Q: What does PBEsol give for Ti2Au (space group I4/mmm) (remark: without LO-TO splitting)?
A: The ω_max(Γ) is 308 cm^-1.

Task: estimate the HSE06 result for the (100) Cd₃Zn₂Se₂Te₃ surface (space group #44) (film thickness 6.5 Å).
Answer: electron affinity χ 3.61 eV

Q: What does PBEsol give for the (11-20) surface of VMo2C2 (space group R-3m) (7.4 Å film)?
A: The surface energy per unit area is 3.29 J m-2.

Q: What does PBEsol give for the (010) TiSiGe surface (space group #43) (film thickness 8.6 Å)?
A: The surface energy per unit area is 1.96 J m-2.